First-principles data

At the harmonic transition-state theory on RPBE//rev-vdW-DF2 level, SiI2CH3* dissociation to SiICH3* + I* on the Ti5Si3(0001) surface exposing both Si and Ti (remark: the program warned about an electronic state; no saddle was found on the path) shows a log10 of the forward rate constant in s⁻¹ (200 °C) of 7.3, a log10 of the forward rate constant in s⁻¹ (300 °C) of 8.5, a log10 of the forward rate constant in s⁻¹ (400 °C) of 9.4 and a log10 of the backward rate constant in s⁻¹ (300 °C, per site at unit coverages) of -1.3.
According to harmonic transition-state theory on r2SCAN+rVV10//rev-vdW-DF2, the decomposition of surface-bound HCOOH to surface-bound CHOH and O on Mo(110) with 5.3 coadsorbed I atoms per nm² (1.12 nm² cell) (remark: the same calculation in rev-vdW-DF2 missed its lab check on clean surfaces' barriers) has a log10 of the forward rate constant in s⁻¹ (200 °C) of 11.7, a log10 of the forward rate constant in s⁻¹ (300 °C) of 12.0, a log10 of the forward rate constant in s⁻¹ (400 °C) of 12.2 and a log10 of the backward rate constant in s⁻¹ (300 °C, per site at unit coverages) of 1.6.
According to harmonic transition-state theory on optB88-vdW//rev-vdW-DF2, the reaction Pt(CH3)3(Cp)* → Pt(CH3)2(Cp)* + CH3* on Si-terminated PtSi(011) (axes b < a < c) precovered with 5.7 Cl per nm² (1.58 nm² cell) (remark: the same calculation in rev-vdW-DF2 missed its lab check on clean surfaces' barriers; the surface itself rearranges; may be too fast, as any rise to the separated fragments isn't counted) has a log10 of the forward rate constant in s⁻¹ (200 °C) of 0.8, a log10 of the forward rate constant in s⁻¹ (300 °C) of 2.6, a log10 of the forward rate constant in s⁻¹ (400 °C) of 4.0 and a log10 of the reaction probability per collision from the gas (300 °C, if the layer doesn't block it) of -10.2.
According to harmonic transition-state theory on RPBE//rev-vdW-DF2, the dissociation of adsorbed EtCpH into adsorbed EtCp and H on Rh(100) (EtCpH: 1-ethylcyclopentadiene) has a log10 of the forward rate constant in s⁻¹ (200 °C) of 12.0, a log10 of the forward rate constant in s⁻¹ (300 °C) of 12.2, a log10 of the forward rate constant in s⁻¹ (400 °C) of 12.4, a log10 of the backward rate constant in s⁻¹ (300 °C, per site at unit coverages) of 3.4 and a log10 of the reaction probability per collision from the gas (300 °C) of -0.1.
At the harmonic transition-state theory on r2SCAN+rVV10//rev-vdW-DF2 level, the reaction HCO* → CH* + O* on Sc/Si-terminated ScSi(010) (axes c < a < b) (remark: the same calculation in rev-vdW-DF2 missed its lab check on barriers) shows a log10 of the forward rate constant in s⁻¹ (200 °C) of 5.1, a log10 of the forward rate constant in s⁻¹ (300 °C) of 6.5, a log10 of the forward rate constant in s⁻¹ (400 °C) of 7.6 and a log10 of the backward rate constant in s⁻¹ (300 °C, per site at unit coverages) of -2.4.
According to harmonic transition-state theory on rev-vdW-DF2, the decomposition of surface-bound HCOOH to surface-bound HCOO and H on Ru(0001) with 5.9 coadsorbed O atoms per nm² (1.02 nm² cell) (remark: this method missed its lab check on clean surfaces' barriers) has a log10 of the forward rate constant in s⁻¹ (200 °C) of 8.9, a log10 of the forward rate constant in s⁻¹ (300 °C) of 9.7, a log10 of the forward rate constant in s⁻¹ (400 °C) of 10.3 and a log10 of the backward rate constant in s⁻¹ (300 °C, per site at unit coverages) of 5.5.
At the harmonic transition-state theory on RPBE//rev-vdW-DF2 level, the Si2H6* → 2 SiH3* reaction on silicon-terminated NiSi2(111) carrying a 5.2 nm⁻² CH2CHCH2 precoverage (1.15 nm² cell) (remark: the surface itself rearranges; the layer rearranges into a lower form than its reference; the layer has a lower arrangement that the search missed; counts from the reactant's rearranged layer; the search may have missed a lower arrangement of the layer; no saddle, and the path may rise further; the reactant is unbound in this method, so this means little) shows a log10 of the forward rate constant in s⁻¹ (200 °C) of -16.3, a log10 of the forward rate constant in s⁻¹ (300 °C) of -10.9 and a log10 of the forward rate constant in s⁻¹ (400 °C) of -7.1.
According to harmonic transition-state theory on RPBE//rev-vdW-DF2, HCl* → Cl* + H* on mixed Al/Rh-terminated RhAl(110), P-precovered at 7.9 per nm² (1.01 nm² cell) (remark: the layer has a lower arrangement that the search missed; the surface itself rearranges; the search may have missed a lower arrangement of the layer) has a log10 of the forward rate constant in s⁻¹ (200 °C) of 11.4, a log10 of the forward rate constant in s⁻¹ (300 °C) of 11.4, a log10 of the forward rate constant in s⁻¹ (400 °C) of 11.5 and a log10 of the reaction probability per collision from the gas (300 °C) of -3.9.
According to harmonic transition-state theory on optB88-vdW//rev-vdW-DF2, the surface reaction SiHCl3_ad → SiHCl2_ad + Cl_ad on Si-terminated TaSi2(10-12) in the presence of 15.7 coadsorbed F per nm² (1.53 nm² cell) (remark: the same calculation in rev-vdW-DF2 missed its lab check on clean surfaces' barriers; the surface itself rearranges; the layer rearranges into a lower form than its reference; the layer has a lower arrangement that the search missed; counts from the reactant's rearranged layer; the top may be too high, as its layer is in a higher form than the reactant's; the search may have missed a lower arrangement of the layer; may include a further rebuilding of the surface; further bonds break past the saddle) has a log10 of the forward rate constant in s⁻¹ (200 °C) of -14.9, a log10 of the forward rate constant in s⁻¹ (300 °C) of -10.1 and a log10 of the forward rate constant in s⁻¹ (400 °C) of -6.8.
At the harmonic transition-state theory on optB88-vdW//rev-vdW-DF2 level, SiH2I2(ads) → SiHI2(ads) + H(ads) on TiSi2(111) (C54 phase, Si termination, Si precoverage 8.8 nm⁻²) (1.36 nm² cell) (remark: the same calculation in rev-vdW-DF2 missed its lab check on clean surfaces' barriers) shows a log10 of the forward rate constant in s⁻¹ (200 °C) of 4.5, a log10 of the forward rate constant in s⁻¹ (300 °C) of 5.9, a log10 of the forward rate constant in s⁻¹ (400 °C) of 7.0, a log10 of the backward rate constant in s⁻¹ (300 °C, per site at unit coverages) of 1.1 and a log10 of the reaction probability per collision from the gas (300 °C) of -5.5.
At the harmonic transition-state theory on RPBE//rev-vdW-DF2 level, CH3CH(CH2)CH3 group transfer from adsorbed Al(CH3CH(CH2)CH3)(CH2CHCH2) to the Al-terminated NiAl(100) surface leaving adsorbed Al(CH2CHCH2) shows a log10 of the forward rate constant in s⁻¹ (200 °C) of -2.0, a log10 of the forward rate constant in s⁻¹ (300 °C) of 0.5, a log10 of the forward rate constant in s⁻¹ (400 °C) of 2.3 and a log10 of the backward rate constant in s⁻¹ (300 °C, per site at unit coverages) of 0.7.
According to harmonic transition-state theory on r2SCAN+rVV10//rev-vdW-DF2, SiH3CH3(ads) → SiH2CH3(ads) + H(ads) on Si-terminated CoSi2(111) at a Cp precoverage of 4.0 nm⁻² (1.49 nm² cell) (remark: the same calculation in rev-vdW-DF2 missed its lab check on clean surfaces' barriers; the layer has a lower arrangement that the search missed; the barrier may be too high, as the path starts above the reactants' lowest state; the saddle is mainly another motion than the bond's breaking) has a log10 of the forward rate constant in s⁻¹ (200 °C) of -1.9, a log10 of the forward rate constant in s⁻¹ (300 °C) of 0.4, a log10 of the forward rate constant in s⁻¹ (400 °C) of 2.0 and a log10 of the reaction probability per collision from the gas (300 °C, if the layer doesn't block it) of -12.0.